Simulation summary

1. Ca2Ir2Ni (Immm), (100) surface, 6.5 Å film: r²SCAN mean distance to the nearest neighbour 2.634 Å, distance between the film's outermost nuclei 4.661 Å, shortest distance between two atoms 2.367 Å
2. RhRu, (10-11)-cut slab, about 9 Å thick ({20-21} on the underlying hexagonal axes), with Pt for the outermost Rh: GGA-PBEsol mean distance to the nearest neighbour 2.565 Å, height between the outermost atoms 8.707 Å, distance from a replaced site to the nearest atom of the rest of the film 2.565 Å
3. rhombohedral CuLaRhZn (R3m), (11-20) surface, 6.4 Å film: r²SCAN mean distance to the nearest neighbour 2.502 Å, distance between the film's outermost nuclei 4.485 Å, shortest distance between two atoms 2.452 Å
4. Ga3Mn2Ti, (100)-cut slab, about 8 Å thick ({110} on the underlying tetragonal axes), with Al for the outermost Ga: GGA-PBEsol mean distance to the nearest neighbour 2.592 Å, height between the outermost atoms 5.960 Å, distance from a replaced site to the nearest atom of the rest of the film 2.610 Å
5. Mn2CoZn (F-43m), (110) surface, 6.0 Å film: GGA-PBEsol (remark: doubtful) mean distance to the nearest neighbour 2.363 Å, distance between the film's outermost nuclei 4.492 Å, shortest distance between two atoms 2.197 Å
6. monoclinic Mo2Nb6Ta (C2/m), (1 0 0) surface, 9.7 Å film: r²SCAN mean distance to the nearest neighbour 2.706 Å, distance between the film's outermost nuclei 8.179 Å, shortest distance between two atoms 2.615 Å
7. tetragonal Fe4Rh5Zn (P4/mmm), (1 0 1) surface, 11.6 Å film: r²SCAN mean distance to the nearest neighbour 2.520 Å, distance between the film's outermost nuclei 10.90 Å, shortest distance between two atoms 2.426 Å
8. orthorhombic GaNiV4 (Cmmm), (0 1 0) surface, 12.4 Å film: r²SCAN mean distance to the nearest neighbour 2.509 Å, distance between the film's outermost nuclei 10.49 Å, shortest distance between two atoms 2.502 Å
9. WPtNi (I4mm), (100) surface, 5.4 Å film: r²SCAN mean distance to the nearest neighbour 2.499 Å, distance between the film's outermost nuclei 3.990 Å, shortest distance between two atoms 2.387 Å
10. Sn2PtSe6 (P-31m), sheet, 1 layer: r²SCAN+rVV10 mean distance to the nearest neighbour 2.554 Å, height between the outermost atoms 2.984 Å, lattice constant a 6.522 Å
11. orthorhombic CoNi5 (Cmmm), (0 1 0) surface, 10.4 Å film: r²SCAN mean distance to the nearest neighbour 2.416 Å, distance between the film's outermost nuclei 8.566 Å, shortest distance between two atoms 2.391 Å
12. tetragonal Ba2Se3 (I41md), (1 1 0) surface, 12.8 Å film: HSE mean distance to the nearest neighbour 2.860 Å, distance between the film's outermost nuclei 13.07 Å, shortest distance between two atoms 2.385 Å